Formula & Symmetry & Functional & Result \\
\hline
Pd2Sn2Te7Se & P1 & PBEsol & avg. distance from Te to its 2 NNs 2.751 Å \\
K4Pt2Te3Se & Cm & HSE06 & avg. distance from Te to its 2 NNs 2.635 Å; avg. distance from Se to its 2 NNs 2.511 Å \\
Pd2Sn2Te5Se3 & P1 & PBEsol & avg. distance from Te to its 2 NNs 2.706 Å \\
CsTiTeSe & #9 & HSE06 & avg. distance from Te to its 2 NNs 2.671 Å; avg. distance from Se to its 2 NNs 2.451 Å \\
Ga₂AlAsTeS₂ & #8 & r2SCAN & avg. distance from Te to its 2 NNs 2.533 Å; avg. distance from S to its 2 NNs 2.345 Å \\
gallium aluminum telluride (GaAlTe₃) & #9 & HSE06 & avg. distance from Te to its 2 NNs 2.631 Å \\